| crystal | symmetry | system | theory | remark | result |
|---|---|---|---|---|---|
| Cs2KSbF6 | Fm-3m, cubic | - | DFT (r2SCAN) | - | mean atomic volume 21.2 Å³/atom |
| Zr4PtCu | I422, tetragonal | - | hybrid DFT (HSE06) | - | near-Fermi-level density of states (DOS, window half-width ≈ 0.2 eV) 0.664 states/eV per atom |
| RbHg2ScTe4 | I222 | - | MACE-MPA-0 (machine-learned potential) | - | mean atomic volume 42.9 Å³/atom |
| Rb3MnFe2F9 | P4/mmm, tetragonal | - | PBE+U | - | formation energy from the elements -2.87 eV/atom |
| LaRu2GeSi | I4mm, tetragonal | - | PET-MAD-S 1.6 (machine-learned potential) | without LO-TO splitting | highest phonon wavenumber at q = 0 (without LO–TO splitting) 343 cm-1 |
| ordered YTe0.5S0.5 | R3m, rhombohedral | - | DFT (r2SCAN) | - | mean atomic volume 25.0 Å³/atom |
| Rh8Ge | I4/mmm | -3% biaxial strain in the (110) plane | CHGNet 0.3.0 (machine-learned potential) | - | mean atomic volume 14.2 Å³/atom |
| NaLi2AcP2 | P-3m1 | - | DFT (PBEsol) | - | mean atomic volume 19.8 Å³/atom |
| ZrNi2Sb2 | I4/mmm | - | DFT-LDA | - | near-Fermi-level density of states (DOS, window half-width ≈ 0.2 eV) 0.508 states/eV per atom |
| BS (boron monosulfide) | P6_3mc, hexagonal | - | hybrid DFT (HSE06) | doubtful | average vF 9.636 10⁵ m/s |
| CeIrGe3 | I4mm | - | hybrid DFT (HSE06) | - | formation energy from the elements -0.96 eV/atom |
| ScZnAlSn | Pmmm, orthorhombic | - | SevenNet-l3i5 (machine-learned potential) | - | formation energy from the elements -0.40 eV/atom |